Computed values

HISS gives V_O with 2 N substituted for 2 adjacent O near the amorphous SiO2/amorphous InGaZnO4 interface (model 2) (z = 1.3 Å into amorphous InGaZnO4, with z = 0 at interface 2) (remark: one site in one model; the defect moves or rebonds away from this site; includes a wider rearrangement of the stack; an unsure charge correction; the same calculation in HSE06 missed its lab check) a transition level above valence band of amorphous InGaZnO4 (+6/+5) of 1.77 eV and a transition level above valence band of amorphous InGaZnO4 (+5/0) of 2.34 eV.